Within HSE06-D3(BJ)//r2SCAN+rVV10, the etch step (*N)2(*NH)Si(NH2) + HF(g) + HF(g) → (*N)(*NH)SiF(NH2) + *NH + HF(g) (HF breaking the Si-N back bond (to *N), with a second HF as the proton's relay) on a-Si3N4 with 4.3 NH2/nm² and 4.3 NH/nm² (at the Si that starts bonded to N at 1.71, N at 1.71, N at 1.81 and N at 1.85 Å, whose 1.81 Å bond breaks, 1.16 nm² cell) (remark: its edge-sharing tetrahedra may be unusually reactive; one patch of a glass that a learned potential made; one site of one small amorphous model; the surface is metastable, as it has a lower form) is found to have a theoretical E_g (thin slab with surface states, after the step, any gaseous product desorbed) of 4.34 eV, a vacuum-referenced energy of the slab's highest occupied state after reaction and desorption of any volatile product of -5.29 eV and an E_LUMO − E_vac of the slab (after the step, any gaseous product desorbed) of -0.95 eV.
The etch step (*O)2Si(CH3)2 + H2O(g) → (*O)2Si(CH3)(OH) + CH4(g) (H2O replacing CH3) on amorphous SiO2 surface bearing 4.1 Si-CH3 groups per square nanometer (at the Si that starts bonded to O at 1.64, O at 1.65, C at 1.84 and C at 1.85 Å, whose 1.85 Å bond breaks, 1.45 nm² cell) was studied in r2SCAN+rVV10 (remark: may include the release of crowding strain; one patch of a glass that a learned potential made; one site of one small amorphous model), where its theoretical E_g (thin slab with surface states, after the step, any gaseous product desorbed) equals 6.41 eV.
The etch step (*Ge)2(*GeH)GeH + H2(g) → (*Ge)(*GeH)GeH2 + *GeH (H2 breaking the Ge-Ge back bond) on germanium (100) surface in the 2×1 reconstruction with one hydrogen atom at each end of every dimer (1.28 nm² cell) was studied in HSE06-D3(BJ)//r2SCAN+rVV10 (remark: its k-points omit Γ, so the gap may be too wide), where its theoretical gap between the highest occupied and lowest unoccupied levels of the thin slab before reaction, including surface states equals 1.75 eV, its HOMO level of the slab before the etch step (E_vac = 0) equals -5.11 eV, its pre-reaction lowest unoccupied energy level of the slab with respect to vacuum equals -3.36 eV, its theoretical electronic band gap of the thin slab in the transition structure, with surface states included equals 1.06 eV and its theoretical band gap of the thin slab with adsorbed products, including surface states equals 1.78 eV.
Within HSE06-D3(BJ)//r2SCAN+rVV10, the etch step (*Ge)2(*GeCl)SiCl + HCl(g) → (*Ge)2SiCl2 + *GeHCl (HCl breaking the Si-Ge dimer bond) on Si0.5Ge0.5(100)-(2×1), with one Cl on each dimer atom (at the Si that starts bonded to Cl at 2.04, Ge at 2.38, Ge at 2.39 and Ge at 2.46 Å, whose 2.46 Å bond breaks, 1.22 nm² cell) (remark: its k-points omit Γ, so the gap may be too wide; one random arrangement of the alloy) is found to have a theoretical gap between the highest occupied and lowest unoccupied levels of the thin slab before reaction, including surface states of 1.89 eV, a HOMO level of the slab before the etch step (E_vac = 0) of -6.59 eV, a pre-reaction lowest unoccupied energy level of the slab with respect to vacuum of -4.69 eV, a theoretical electronic band gap of the thin slab in the transition structure, with surface states included of 1.87 eV and a theoretical band gap of the thin slab with adsorbed products, including surface states of 1.89 eV.
Within HSE06-D3(BJ)//r2SCAN+rVV10, the etch step PF3(g) → F (on 2 Zn) + PF2 (on 1 O and 1 Zn) (PF3 breaking its P-F bond) on bare (10-10) surface of wurtzite ZnO (1.34 nm² cell) is found to have a theoretical gap between the highest occupied and lowest unoccupied levels of the thin slab before reaction, including surface states of 2.51 eV, a HOMO level of the slab before the etch step (E_vac = 0) of -6.72 eV, a pre-reaction lowest unoccupied energy level of the slab with respect to vacuum of -4.21 eV and a theoretical band gap of the thin slab with adsorbed products, including surface states of 2.55 eV.
Within r2SCAN+rVV10, the etch step (*Si)SiH2Cl → *SiCl + SiH2(g) (SiH2 leaving) on Si(111), with one H on each top Si atom (1.15 nm² cell) (remark: its k-points omit Γ, so the gap may be too wide) is found to have a theoretical gap between the highest occupied and lowest unoccupied levels of the thin slab before reaction, including surface states of 1.43 eV and a theoretical E_g (thin slab with surface states, after the step, any gaseous product desorbed) of 1.43 eV.
Within HSE06-D3(BJ)//r2SCAN+rVV10, the reaction SiH2Cl2 → SiH2Cl* + Cl* (dissociative adsorption) on clean a-InGaZnO4 slab (1.16 nm² cell) (remark: one patch of a glass that a learned potential made) is found to have a theoretical gap between the highest occupied and lowest unoccupied levels of the unreacted thin slab (surface states included) of 2.99 eV, an E_HOMO (slab, vs. vacuum, before reaction) of -8.03 eV, a lowest unoccupied energy level of the starting slab with respect to vacuum of -5.04 eV and a theoretical thin-slab band gap including surface states with the products adsorbed of 2.95 eV.
Within HSE06-D3(BJ)//r2SCAN+rVV10, the etch step *NH + HCl(g) → Cl (on 1 H) + *NH-H (HCl splitting its H-Cl bond) on F/H-terminated AlN(10-10) (one F per surface Al, one H per surface N) (0.93 nm² cell) is found to have a theoretical gap between the highest occupied and lowest unoccupied levels of the thin slab before reaction, including surface states of 6.05 eV, a HOMO level of the slab before the etch step (E_vac = 0) of -9.18 eV and a pre-reaction lowest unoccupied energy level of the slab with respect to vacuum of -3.14 eV.
The reaction Ga (adatom) + In (top layer) → Ga (top layer) + In (adatom) (incorporation of an adatom) on clean InP(110) (1.47 nm² cell) was studied in HSE06-D3(BJ)//r2SCAN+rVV10 (remark: its k-points omit Γ, so the gap may be too wide), where its theoretical gap of the thin slab with its surface states (with Ga as an adatom) equals 0.88 eV, its highest occupied level of the slab (with Ga as an adatom, relative to vacuum) equals -4.46 eV, its lowest unoccupied level of the slab (with Ga as an adatom, relative to vacuum) equals -3.58 eV, its theoretical gap of the thin slab with its surface states (with Ga in the top layer, and the In atom that it displaced as an adatom nearby) equals 0.93 eV, its highest occupied level of the slab (with Ga in the top layer, and the In atom that it displaced as an adatom nearby, relative to vacuum) equals -4.43 eV and its lowest unoccupied level of the slab (with Ga in the top layer, and the In atom that it displaced as an adatom nearby, relative to vacuum) equals -3.50 eV.
Within HSE06-D3(BJ)//r2SCAN+rVV10, the etch step *InF + *O + HF(g) + H2O(g) → *InF-F + *O-H + H2O(g) (HF splitting its H-F bond over InF and O, with H2O as the proton's relay) on fluorine-modified bixbyite In2O3(111) with bridging fluorine at an areal density of 3.4 atoms/nm² (at a site with one In that starts bonded to O at 2.15, O at 2.16, O at 2.20, O at 2.25, O at 2.27 and F at 2.28 Å, 1.78 nm² cell) is found to have a theoretical gap between the highest occupied and lowest unoccupied levels of the thin slab before reaction, including surface states of 2.70 eV, a HOMO level of the slab before the etch step (E_vac = 0) of -7.98 eV and a pre-reaction lowest unoccupied energy level of the slab with respect to vacuum of -5.27 eV.
Within HSE06-D3(BJ)//r2SCAN+rVV10, the reaction OH* → O* + H* (decomposition of an adsorbed fragment; the group's H moves to a surface N atom that is three or more bonds from its site, and its O atom bonds to a surface Ga atom that is two bonds from its site) at two bonded surface atoms (Ga-OH and N-H) on otherwise clean GaN(11-20) (1.14 nm² cell) (remark: its k-points omit Γ, so the gap may be too wide) is found to have a theoretical gap between the highest occupied and lowest unoccupied levels of the unreacted thin slab (surface states included) of 3.60 eV, an E_HOMO (slab, vs. vacuum, before reaction) of -6.60 eV, a lowest unoccupied energy level of the starting slab with respect to vacuum of -3.00 eV, a theoretical thin-slab band gap with surface states for the activated complex of 3.52 eV and a theoretical thin-slab band gap including surface states with the products adsorbed of 3.56 eV.